Calculations on Bi substituting for Os in Cl4 Os1 (space group Cmmm) (on 1 of 6 sublattice sites) with r2SCAN+rVV10 yield a net spin moment of the cell of 3 μB and a largest spin moment on one atom of 1.329 μB. With BEEF-vdW, we obtain for the (001) surface of K2TlVSe4 (space group I-42m) (15.3 Å film) a calculated smallest direct gap of 0.979 eV. With HSE06+D3, we obtain for In2AlTeSe2 (space group Cm) a mean distance from Al to its 4 nearest neighbours of 2.611 Å. With rev-vdW-DF2, we obtain for Sr2Au3Zn4Sn (space group P-4m2) a density of states within about 0.4 eV of the Fermi level of 0.433 states/eV per atom. Calculations on Bi2 Fe1 Hf1 O6 (010) (space group P21/c) (d_slab = 6.0 Å) with r²SCAN yield a magnetic moment of 0.4 μB per atom. With GGA-PBEsol, we obtain for Mo3 W5 (110) (space group P4/mmm) (d_slab = 6.7 Å) a surface energy of 3.5 J/m². With r²SCAN, we obtain for Au1 Br5 Cu1 I1 Rb2 (space group Fmm2) an electron effective mass of 0.29 electron masses. With r²SCAN, we obtain for Zr substituting for La in La3 Ru2 (space group R-3c) (on 1 of 18 sublattice sites) a density of states within about 0.4 eV of the Fermi level of 0.548 states/eV per atom. Calculations on Te substituting for S in monazite-type CaSO4 (on 1 of 4 sublattice sites) with optB86b-vdW yield a calculated widest gap near the Fermi level of 3.135 eV and a calculated gap between filled and empty levels of 3.135 eV. Calculations on P substituting for As in As3 H1 Sr5 (space group P63/mcm) (on 1 of 12 sublattice sites) with DD-r2SCANH yield a calculated widest gap near the Fermi level of 1.518 eV and a calculated gap between filled and empty levels of 1.518 eV. With MACE-MPA-0 (machine-learned potential), we obtain for ScZr5Rh6 (space group Cmmm) a bulk modulus of 153 GPa. With r²SCAN, we obtain for TiNi3 (space group I4/mmm) a formation energy of -0.4 eV per atom. In the lab, TiNi3 (P63/mmc) shows a formation enthalpy of -140.16 kJ/mol (298 K). With HISS, we obtain for Se substituting for P in Cl1 K1 Mo1 O5 P1 (space group P4/nmm) (on 1 of 4 sublattice sites) (remark: doubtful) a calculated widest gap near the Fermi level of 3.503 eV. Calculations on Pt substituting for Ir (site 1 of 3) in Ca2 Ge3 In1 Ir4 (space group C222) (on 1 of 12 sublattice sites) with SevenNet-l3i5 (machine-learned potential) yield a substitution energy of -0.4 eV. Calculations on cubic AlSb with SOGGA11 yield a Poisson's ratio (Hill average) of 0.304, a longitudinal speed of sound in a polycrystal of 4.594 km/s, a transverse speed of sound in a polycrystal of 2.437 km/s and an elastic Debye temperature of 262.6 K. In experiments on AlSb (F-43m), the Poisson's ratio is 0.33 (zincblende), the longitudinal speed of sound is 4.91 km/s, the transverse speed of sound is 2.84 km/s and the Debye temperature is 292 K (zincblende, 300 K). With r²SCAN, we obtain for Mn1 Pt2 Zr1 (space group I4/mmm) a formation energy of -0.9 eV per atom.